Calculated properties

r²SCAN+rVV10 gives one He atom in amorphous SiO2 with one OH group to six Si (modelled as Si36O75H6) (at one cell's bottleneck, in a ring of 7 Si and 7 O atoms, centred 1.98 Å from the nearest atom of the undisturbed glass, closest contact He to H 2.07 Å) (remark: not checked against measurements; the glass is a bond-switching model) an energy barrier for permeation from the gas phase to the highest saddle point on the most favourable path through the glass of 0.28 eV, an ETS − E_min for diffusion (TS: highest point of the easiest path through the glass, min: lowest-energy site) of 0.32 eV and a ΔZPE (permeation barrier) of 0.05 eV.
RPBE//rev-vdW-DF2 predicts that the reaction Al(iPr-amd)(CH3)* → Al(CH3)* + iPr-amd* on Cu(111) (iPr-amd: N,N'-diisopropylacetamidinate) (remark: this method puts whole depositions too far uphill) has a ΔE_rxn (species adsorbed separately) of 1.34 eV.
ωB97M-V/C-PCM//B3LYP-D4 gives the aqueous oxidation of the Si-Ge bond of Si(OSiH3)3-GeH3 (a cluster model of SiGe under its native oxide) by peracetic acid (3 further explicit waters, etchant at 1 mol/L, multistep oxidation) (remark: this method missed its lab check; in ωB97M-V/SMD it lies below a neighboring minimum, so is no barrier from that side) a free energy of TS1 (Si–O formation with H transfer) relative to the isolated reactants at 25 °C of 81.7 kJ mol⁻¹.
transition-state theory on r²SCAN+rVV10 predicts that one Kr atom in Si2N2O with an amorphous structure (at one cell's bottleneck, in a ring of 6 Si, 2 N and 4 O atoms, centred 1.98 Å from the nearest atom of the undisturbed glass, closest contact Kr to N 2.44 Å) (remark: not checked against measurements; a learned potential made the glass; uncertain by an order of magnitude or more; a real film may be far more permeable) has a log₁₀[P/(mol m⁻¹ s⁻¹ Pa⁻¹)] (that cell, dilute gas, 25 °C) of -100.3, a log₁₀[P/(mol m⁻¹ s⁻¹ Pa⁻¹)] (that cell, dilute gas, 200 °C) of -68.7, a log₁₀[P/(mol m⁻¹ s⁻¹ Pa⁻¹)] (that cell, dilute gas, 400 °C) of -52.7 and a log₁₀[P/(mol m⁻¹ s⁻¹ Pa⁻¹)] (that cell, dilute gas, 900 °C) of -36.5.
one-shot HSE06 on r²SCAN+rVV10 orbitals and geometries gives a free-standing (011) film of 8 cation layers cut from monoclinic (P21/c) HfO2 (with 5 H2O taken up on each face per 37 Å² cell) (remark: not checked against measurements) an energy with respect to the bulk monoclinic (P21/c) phase and isolated H2O at 0 K of -178.3 meV per cation.
r²SCAN+rVV10 predicts that a Hf atom (bonded to 4 Br, and to 4 Mo of the surface) of intact adsorbed HfBr4 on clean Mo(110) (coverage 0.89 per nm²) (remark: partly dissociated, with a bond stretched by over 18%) has a d_min(Hf–Br) of 2.60 Å, a largest bond length d(Hf–Br) of 2.97 Å, a shortest Hf(adsorbate)–Mo(surface) bond length of 2.74 Å, a maximum Hf–Mo bond distance to the substrate of 3.08 Å and a height z (z = 0 at the top heavy atom of the adsorbate-free surface) of 2.2 Å.
r²SCAN+rVV10 predicts that an unsupported 8-cation-layer (110) slab cleaved from ferroelectric o-Hf0.5Zr0.5O2 (Pca21) (polar axis c, Hf and Zr in alternate planes, with 4 H2O taken up on each face per 37 Å² cell) (remark: not checked against measurements) has a ⟨d_bond⟩ in cation layer 1 from the surface (both faces averaged) of 2.135 Å, a ⟨d_bond⟩ in cation layer 2 from the surface (both faces averaged) of 2.129 Å, a ⟨d_bond⟩ in cation layer 3 from the surface (both faces averaged) of 2.138 Å and a ⟨d_bond⟩ in cation layer 4 from the surface (both faces averaged) of 2.137 Å.
optB88-vdW//rev-vdW-DF2 predicts that an adlayer of CH3O on Ir(211) (1.09 nm² cell) has a Ē_f per adsorbate (θ = 0.9 nm⁻², zero of energy: CH4(g), H2O(g), H2(g)) of 0.18 eV, a Ē_f per adsorbate (θ = 1.8 nm⁻², zero of energy: CH4(g), H2O(g), H2(g)) of 0.21 eV, a Ē_f per adsorbate (θ = 3.7 nm⁻², zero of energy: CH4(g), H2O(g), H2(g)) of 0.37 eV, a Ē_f per adsorbate (θ = 5.5 nm⁻², zero of energy: CH4(g), H2O(g), H2(g)) of 0.58 eV, a Ē_f per adsorbate (θ = 7.3 nm⁻², zero of energy: CH4(g), H2O(g), H2(g)) of 0.70 eV and a Ē_f per adsorbate (θ = 8.2 nm⁻², zero of energy: CH4(g), H2O(g), H2(g)) of 0.74 eV.